DFT results

With PBEsol, we obtain for La2In3Ge (#25) an isotropically averaged Drude plasma energy of 3.253 eV and an orientationally averaged ρλ figure of merit of 22.68 10⁻¹⁶ Ω m².